With r2SCAN meta-GGA, we obtain for MgHf4InC2 (P-6m2, No. 187) a mean interband ε2 from 800 to 2500 nm of 24.
With r2SCAN meta-GGA, we obtain for Ca5Rh2Ag (I4/mcm, No. 140) a mean interband ε2 from 800 to 2500 nm of 35.
Calculations on RhPd2Cu9 (P4/mmm, No. 123) with r2SCAN meta-GGA yield a mean interband ε2 from 800 to 2500 nm of 28.
With r2SCAN meta-GGA, we obtain for Li2AgSn (F-43m) a mean interband ε2 from 800 to 2500 nm of 7.9.
With r2SCAN meta-GGA, we obtain for TaCo4Al3 (I4/mmm, No. 139) a mean interband ε2 from 800 to 2500 nm of 21.
Calculations on YZrSb2 (R-3m, No. 166) with r²SCAN+rVV10 yield a mean interband ε2 from 800 to 2500 nm of 12.
Calculations on BaSrPd2 (Amm2, No. 38) with r2SCAN meta-GGA yield a mean interband ε2 from 800 to 2500 nm of 25.
Calculations on Zr2Ni2Al (P4/mbm, No. 127) with r2SCAN meta-GGA yield a mean interband ε2 from 800 to 2500 nm of 40.
With r2SCAN meta-GGA, we obtain for Ti4GaSiC2 (P-6m2) a mean interband ε2 from 800 to 2500 nm of 31.
Calculations on RhPd4Cu5 (P4/mmm, No. 123) with r2SCAN meta-GGA yield a mean interband ε2 from 800 to 2500 nm of 32.
With r2SCAN meta-GGA, we obtain for Ag3Sc2GeSe6 (C2/m, No. 12) a mean interband ε2 from 800 to 2500 nm of 6.7.
With r2SCAN meta-GGA, we obtain for Y2CuZn3Al4 (P-4m2) a mean interband ε2 from 800 to 2500 nm of 25.
With r2SCAN meta-GGA, we obtain for Rh2ZnGa (P4/mmm, No. 123) a mean interband ε2 from 800 to 2500 nm of 14.
With r²SCAN+rVV10, we obtain for Rb4Zn7As7 (Cmcm, No. 63) a mean interband ε2 from 800 to 2500 nm of 1.2.
With r2SCAN meta-GGA, we obtain for Pd8Ge2Sb (C2/m, No. 12) a mean interband ε2 from 800 to 2500 nm of 30.
Calculations on Sr2MnCrO6 (P4/mmm, No. 123) with r²SCAN+U yield a mean interband ε2 from 800 to 2500 nm of 2.4.